gas-phase silylation Ni(CH2CHCH2)Cp + SiHCl3 → Ni(SiCl3)Cp + CH3CHCH2 by ωB97M-V//ωB97X-D3(BJ) (remark: not checked against measurements; a ground state's spin is unsure) => Δ$_r$H(298 K) 35.7 kJ mol⁻¹, ΔG$_r$ at 1 bar and 100 °C 18.9 kJ mol⁻¹, ΔG$_r$ at 1 bar and 200 °C 15.4 kJ mol⁻¹, ΔG$_r$ at 1 bar and 300 °C 12.1 kJ mol⁻¹, ΔG$_r$ at 1 bar and 400 °C 9.0 kJ mol⁻¹
the gas-phase silylation Nb(N(CH3)2)5 + Si2H6 → Nb(N(CH3)2)4(SiH3) + SiH3N(CH3)2 by r²SCAN-D4//ωB97X-D3(BJ) (remark: not checked against measurements) => Δ$_r$H(298 K) 12.5 kJ mol⁻¹
the gas-phase protolysis GeCl(NH2)3 + NH3 → Ge(NH2)4 + HCl by PBE0-D3(BJ)//ωB97X-D3(BJ) => Δ$_r$H(298 K) 66.8 kJ mol⁻¹
TaH(CH$_3$O)$_4$ + BH$_3$ → TaH$_2$(CH$_3$O)$_3$ + BH$_2$OCH$_3$ (gas-phase ligand exchange) by ωB97M-V//ωB97X-D3(BJ) (remark: not checked against measurements) => Δ$_r$H(298 K) -7.6 kJ mol⁻¹, ΔG$_r$ at 1 bar and 100 °C -17.8 kJ mol⁻¹, ΔG$_r$ at 1 bar and 200 °C -20.9 kJ mol⁻¹, ΔG$_r$ at 1 bar and 300 °C -24.1 kJ mol⁻¹, ΔG$_r$ at 1 bar and 400 °C -27.2 kJ mol⁻¹
the gas-phase ligand exchange MoH2(O)Cl2 + AlH3 → MoH3(O)Cl + AlH2Cl by PW6B95-D3(BJ)//ωB97X-D3(BJ) (remark: not checked against measurements) => Δ$_r$H(298 K) -72.0 kJ mol⁻¹
reaction WOF$_4$(g) + Si$_2$Cl$_6$(g) → WO(SiCl$_3$)F$_3$(g) + SiCl$_3$F(g) by PBE0-D3(BJ)//ωB97X-D3(BJ) (remark: not checked against measurements) => Δ$_r$H(298 K) -3.6 kJ mol⁻¹
the gas-phase ligand exchange Ti(CH3)Cl3 + SiH3N(CH3)2 → Ti(N(CH3)2)(CH3)Cl2 + SiH3Cl by PBE0-D3(BJ)//ωB97X-D3(BJ) (remark: not checked against measurements) => Δ$_r$H(298 K) 5.5 kJ mol⁻¹
gas-phase formation of Al(C$_2$H$_5$)I$_2$ and C$_2$H$_6$ from Al(C$_2$H$_5$)$_2$I and HI by protonolysis by r²SCAN-D4//ωB97X-D3(BJ) => Δ$_r$H(298 K) -156.3 kJ mol⁻¹
gas-phase formation of Pt(CH₃)Cl(CO)₂ and In(CH₃)₂Cl from PtCl₂(CO)₂ and In(CH₃)₃ via ligand exchange by CCSD(T)//ωB97X-D3(BJ) (remark: not checked against measurements) => Δ$_r$H(298 K) -101.1 kJ mol⁻¹
gas-phase formation of Ti(OH)$_4$ and HBr from Ti(OH)$_3$Br and H$_2$O by protonolysis by PBE0-D3(BJ)//ωB97X-D3(BJ) (remark: the same calculation in ωB97M-V missed its lab check on transition metals' reaction enthalpies) => Δ$_r$H(298 K) 36.6 kJ mol⁻¹
the gas-phase protolysis GeH3I + HI → GeH2I2 + H2 by ωB97M-V//ωB97X-D3(BJ) => Δ$_r$H(298 K) -60.6 kJ mol⁻¹, ΔG$_r$ at 1 bar and 100 °C -52.1 kJ mol⁻¹, ΔG$_r$ at 1 bar and 200 °C -49.9 kJ mol⁻¹, ΔG$_r$ at 1 bar and 300 °C -47.9 kJ mol⁻¹, ΔG$_r$ at 1 bar and 400 °C -46.0 kJ mol⁻¹
the gas-phase ligand exchange SiH3I + BH3 → SiH4 + BH2I by PBE0-D3(BJ)//ωB97X-D3(BJ) (remark: not checked against measurements) => Δ$_r$H(298 K) -0.2 kJ mol⁻¹
the gas-phase reaction Hf(CH3O)(MeCp)2(CH3) + B(OH)(OSiH3)2 → Hf(OB(OSiH3)2)(CH3O)(MeCp)2 + CH4, second reactant: a molecular model of boron's hydroxyl; surface modeled: silica by PBE0-D3(BJ)//ωB97X-D3(BJ) (remark: not checked against measurements) => Δ$_r$H(298 K) -176.9 kJ mol⁻¹
HfHI$_3$ + SiH$_4$ → HfH$_2$I$_2$ + SiH$_3$I (gas-phase ligand exchange) by CCSD(T)//ωB97X-D3(BJ) (remark: not checked against measurements) => Δ$_r$H(298 K) 131.4 kJ mol⁻¹
gas-phase oxidative addition of CH$_4$ at Rh(hfac)(CO)$_2$ to form RhH(hfac)(CH$_3$)(CO)$_2$, hfac: hexafluoroacetylacetonate by PBE0-D3(BJ)//ωB97X-D3(BJ) (remark: the same calculation in ωB97M-V missed its lab check on transition metals' reaction enthalpies) => Δ$_r$H(298 K) 105.0 kJ mol⁻¹
gas-phase abstraction from SiH$_2$I$_2$ by GeH$_3$ to form SiH$_2$I and GeH$_3$I by CCSD(T)//ωB97X-D3(BJ) => Δ$_r$H(298 K) 18.4 kJ mol⁻¹